Simulation summary

| crystal | symmetry | method | remark | heat of formation [eV atom⁻¹] |
|---|---|---|---|---|
| monoclinic Al2BGaN4 | Pm, #6 | DFT (LDA) | - | -1.3 |
| K2AgF3 | Immm | vdW-DF3-opt1 | - | -2.3 |
| tetragonal GaKTe2 | I4/mcm, #140 | vdW-DF | doubtful: it includes the strain energy of another functional's geometry | -0.8 |
| monoclinic Al3In5P8 | Cm, #8 | MACE-MPA-0 (machine-learned potential) | - | -0.4 |